| crystal | symmetry | system | theory | remark | result |
|---|---|---|---|---|---|
| LaGaB2O6 | R3 | - | r2SCAN+rVV10 | - | enthalpy of formation -2.81 eV atom⁻¹ |
| hexagonal WSi2 | #180 | - | HSE06 | - | calculated lowest direct bandgap 1.171 eV |
| orthorhombic Fe2Mn2N | #65 | - | PET-OMat-S (machine-learned potential) | - | average volume per atom 10.3 Å³ per atom |
| Mg2Cd6S3Se5 | Cm | -2% biaxial strain in the (001) plane | r2SCAN | - | distance from S to its farthest first-shell neighbor 2.569 Å; relative change in the (001) interplanar spacing 2.289 % |
| cubic Cs2GeI6 | #225 | -3.6% [110] uniaxial strain | PBEsol | - | average volume per atom 40.0 Å³ per atom |
| ε1-Cu3Ge | #59 | - | PBE | - | electronic density of states near the Fermi level (within about 0.2 eV) 0.287 states/eV per atom |
| CdV2P4O14 | P-1 | - | PBE0 | - | calculated E_g 3.81 eV |
| hexagonal InCuTb | #189 | - | PBEsol | - | net magnetization 2.03 μB/atom |
| tetragonal NiMn3As | #123 | - | PET-OMat-S (machine-learned potential) | not the ground state | enthalpy of formation 0.59 eV atom⁻¹ |
| orthorhombic Mo3Nb | #65 | -1% [010] uniaxial strain | PET-OMat-S (machine-learned potential) | - | E(ε) − E(0) 1.156 meV/atom; uniaxial stress (tension positive) -2.274 GPa |
| trigonal AlInCu2O4 | #164 | (10-10)-plane biaxial strain: -2% | PBEsol | - | lowest ω_opt(Γ) (< 0 if imaginary) 39.14 1/cm |
| cubic Al3Co | #221 | ε = +2.4% along [111], all other strain components zero | WC | - | electronic density of states near the Fermi level (within about 0.2 eV) 0.388 states/eV per atom; average band velocity magnitude at E_F 5.418 10⁵ m/s |
| trigonal ordered Sn0.5Si0.5S2 | #164 | - | MACE-MPA-0 (machine-learned potential) | - | lowest ω_opt(Γ) (< 0 if imaginary) -167.4 1/cm |
| orthorhombic SeI | #41 | - | r2SCAN+D3(BJ) | - | density ρ 4.909 g/cm^3; mean distance to the closest neighbouring atom 2.442 Å; a 15.54 Å; unit-cell parameter b 6.782 Å; lattice constant c 5.286 Å; average first-shell bond length around the Se site 2.267 Å |
| SrSnTi2O6 | Amm2 | - | PBE | - | calculated lowest direct bandgap 2.185 eV |
| FeSi2 | P4/mmm | -1.5% uniaxial strain along [100] | PET-OMat-S (machine-learned potential) | - | E(ε) − E(0) 2.792 meV/atom; uniaxial stress (tension positive) -4.788 GPa |